First-principles data

Task: estimate the rev-vdW-DF2 result for an ordered monolayer of the carboxylic acid C11H5F17O2 (R-COOH → RCOO* + ½ H2, R = 1H,1H,2H,2H-perfluorodecyl) on bare Rh(111) (2.68 molecules per nm², 1 per cell).
Answer: number of gauche bonds in the tails 1 per cell, mean number of bonds to the surface 2 per molecule and mean bond length from the molecule's O to the surface's Rh 2.08 Å

Q: What does PBE0-D3(BJ)/SMD//B3LYP-D4 give for the H<sub>2</sub>PO<sub>4</sub>⁻-induced splitting of the Si–N bond of the water-solvated silicon nitride cluster Si(NHSiH<sub>3</sub>)F<sub>2</sub>-NHSiH<sub>3</sub> (3 further explicit waters, etchant at 1 mol/L, associative path) (remark: this method missed its lab check; ωB97M-V's Si-N barriers are far below those from measured etch rates)?
A: The Gibbs energy barrier at 25 °C (largest rise from the reactants or any minimum reached first) is 39.1 kJ/mol and the log10 of the Eyring rate per bond in s⁻¹ (25 °C, 1 mol/L of etchant) is 5.9.

Q: What does r2SCAN with HSE06 band edges give for rhodium substituting for zirconium (Rh<sub>Zr</sub>) in zircon (ZrSiO<sub>4</sub>) (in the growth that favours it most, with chemical potentials relative to the elements of -0.32 eV for Rh and -8.92 eV for Zr) (remark: an unsure finite-size correction; not checked against measurements)?
A: The formation energy with Fermi level at valence band top (charge -4) is 21.64 eV and the formation energy with Fermi level at valence band top (charge -5) is 28.20 eV.

Q: What does r2SCAN give for H interstitial in amorphous In-Nb-O (In:Nb = 5:1) (charge +1, as a hydroxyl whose O is bonded to In at 2.15 Å, In at 2.20 Å, Nb at 2.52 Å, with the next O 2.03 Å from H) (remark: a learned potential made the glass; this method's wavenumbers just missed their lab check)?
A: The harmonic O-H stretch wavenumber is 3463 cm-1, the O-H bond length is 0.981 Å and the Bader charge of H is 0.61 e.

Q: What does rev-vdW-DF2 give for SiF* on Ir(100)?
A: The shortest bond from adsorbate Si to surface Ir is 2.43 Å and the F-Si bond length within the adsorbate is 1.60 Å.

Task: estimate the rev-vdW-DF2 result for the band of the Si-O stretch of OH bonded to Si (mixed with the motion of the slab's own bonds; the higher in wavenumber of 2 such; one mode per cell) at the reacting site before the step O-HfI3* + H2O → O-HfI2(OH)* + HI (earlier: HfI4 binds at O-H and loses I as HI) on α-cristobalite SiO<sub>2</sub>(101) with a single-silanol density of 4.9 nm⁻² (1.6 nm² cell) (remark: such values missed their lab check in r2SCAN+rVV10).
Answer: harmonic wavenumber 960 cm-1

Task: estimate the TASK result for a single oxygen vacancy flanked by 2 N that substitute for 2 O, near the interface of amorphous SiO<sub>2</sub> on amorphous InGaZnO<sub>4</sub> (0.7 Å into the amorphous InGaZnO4 from interface 2) (remark: one site in one model; shallow levels aren't counted; its depth differs with its charge).
Answer: stable charge with the Fermi level at the VBM of amorphous InGaZnO4 2 e and stable charge with the Fermi level at the CBM of amorphous InGaZnO4 -2 e

Q: What does r2SCAN on HSE06 geometries give for the complex formed by an interstitial hydrogen atom and tungsten substituting for hafnium (H<sub>i</sub>–W<sub>Hf</sub>) in monoclinic hafnium dioxide (#14) (charge -1, spin 1, about C1 symmetry, nucleus: Hf with 7 O at 2.03 to 2.27 Å, 3.3 Å from the atom with the most spin) (remark: hardly checked against measurements for such a metal; the isotropic part lacks core polarization)?
A: The isotropic ¹⁷⁷Hf hyperfine coupling a is 11.9 MHz and the axial ¹⁷⁷Hf hyperfine coupling b (A∥ = a + 2b) is 0.33 MHz.

Q: What does HSE06-D3//r2SCAN+rVV10 give for iPrOH adsorbed on GaN(0001), with NH2 on three in four of the top Ga atoms and NH3 on the rest (coverage 0.95 per nm², intact) (remark: not checked against measurements; the slab has an unscreened polarization field)?
A: The adsorption energy (negative if bound) is -0.50 eV.

Task: estimate the r2SCAN result for Mn solute at the Σ13 (31-40)/[0001] symmetrical tilt grain boundary of hcp Ru (substituting for Ru 0.9 Å from the boundary plane, one solute atom per 0.83 nm²) (remark: this method missed its lab check).
Answer: segregation energy from a substitutional site in bulk Ru (negative if bound) -0.38 eV

Task: estimate the rev-vdW-DF2 result for the decomposition of MoO<sub>2</sub>Br<sub>2</sub>* to MoO<sub>2</sub>Br* + Br* over silicon-terminated tetragonal MoSi<sub>2</sub>(112) with preadsorbed molybdenum (19.4 atoms/nm²) (1.24 nm² cell) (remark: this method missed its lab check on clean surfaces' barriers; the surface itself rearranges; the layer rearranges into a lower form than its reference; only an estimate, as no saddle converged; the clean surface's value is doubtful).
Answer: energy of the transition state less that on the clean surface, both relative to the gas -4.47 eV

Task: estimate the PBEsol result for the band of the antisymmetric N-H stretch of weakly hydrogen-bonded NH2 bonded to Si (one mode per cell) at the reacting site after the step N-H* + Ru(EtCp)(dmpd) → N-Ru(EtCp)* + Hdmpd (dmpd = 2,4-dimethylpentadienyl) on β-Si3N4(0001) with 6.0 NH2 and 6.0 NH per nm² (1.5 nm² cell) (remark: not checked against measurements; the product may have lower forms).
Answer: infrared intensity (per cell, field normal to the surface) 24 km/mol